Compound & Symmetry & Case & Method & Result \\
\hline
LiSmMo2O8 & P2/c & - & r²SCAN & ρ 5.32 g cm⁻³; energy relative to the most stable decomposition products 25 meV/atom \\
orthorhombic Zr3ZnO & Cmcm & - & phonons alone in r2SCAN, at 300 K & r2SCAN electron mean free path at 300 K, including any spin-orbit correction 3.0 nm; phonon-limited electrical resistivity at 300 K 55.21 micro-ohm cm \\
monoclinic Sc2ZnSi2 & C2/m & - & r2SCAN, with independent particles & optical constant k of the film at 193 nm 2.48; optical constant n of the film at a wavelength of 193 nm 1.45 \\
VSiO3 & C2/c & - & r²SCAN & G 78 GPa; elastic modulus 199 GPa \\
orthorhombic Y3GaS6 & Cmc21 & - & Boltzmann equation in r2SCAN+rVV10 & off-diagonal fraction κOD/κL at 300 K (BTE, r2SCAN) 6.12 %; ratio of maximum to minimum directional lattice thermal conductivity at 300 K from the Boltzmann transport equation with the r2SCAN functional 1.40; lowest principal lattice thermal conductivity at 300 K from the phonon Boltzmann equation with r2SCAN force constants 3.24 W/m-K; ⟨Γ/ω⟩ (phonon BTE, r2SCAN, 300 K) 1.39 %; isotropically averaged lattice contribution to the thermal conductivity at 300 K (vdW-corrected r2SCAN) 4.07 W/m-K \\
Mg4TeS3 & R3m & (11-20) surface & r2SCAN+rVV10 & surface energy σ 0.6 J m-2 \\
Li3H2 & R-3m & - & r2SCAN+rVV10 & photon-energy span of the optically clear window above the lowest-lying plasmon mode 0.63 eV; energy width of the hyperbolic regime 1.00 eV; chroma in the L*a*b* color space 41; CIELAB L* 47; a* (+ red, − green) 40; b* (yellowness/blueness) 12 \\
monoclinic FeCo4Ga & C2/m & - & Meep, on r2SCAN & wire-grid PER at 248 nm 19.7 dB; TM transmittance of the wire-grid polarizer at 248 nm 43 % \\